{"compound": "Zn₃Ag₇", "space_group": "C2/m", "method": "DFT-r2SCAN", "shortest distance from Ag to its first shell of neighbours [Å]": 2.705, "longest distance from Ag to its first shell of neighbours [Å]": 2.928}
{"compound": "C12H8AgN5O3", "space_group": "C2", "method": "HSE06+D3", "shortest distance from Ag to its first shell of neighbours [Å]": 2.206, "longest distance from Ag to its first shell of neighbours [Å]": 2.206}
{"compound": "Au₂AgCsSe₂", "space_group": "C2/m", "method": "DFT-HSE06", "shortest distance from Ag to its first shell of neighbours [Å]": 2.529, "longest distance from Ag to its first shell of neighbours [Å]": 2.529}
{"compound": "Al₄AgMgBa₂", "space_group": "C2/m", "method": "DFT-r2SCAN", "remark": "doubtful: the k-mesh, or the interpolation on it, may be too coarse", "shortest distance from Ag to its first shell of neighbours [Å]": 2.651, "longest distance from Ag to its first shell of neighbours [Å]": 2.668}
{"compound": "AgCNS", "space_group": "C2/c", "method": "DFT-r2SCAN", "shortest distance from Ag to its first shell of neighbours [Å]": 2.123, "longest distance from Ag to its first shell of neighbours [Å]": 2.123}
{"compound": "CuAl2-type In₂Ag", "system": "+1.5% uniaxial deformation along [001], cell otherwise fixed", "method": "DFT-r2SCAN", "remark": "doubtful: the k-mesh, or the interpolation on it, may be too coarse", "shortest distance from Ag to its first shell of neighbours [Å]": 2.911}
{"compound": "AlAgSe₂O₈", "space_group": "C2/m", "method": "DFT-HSE06", "shortest distance from Ag to its first shell of neighbours [Å]": 2.322, "longest distance from Ag to its first shell of neighbours [Å]": 2.322}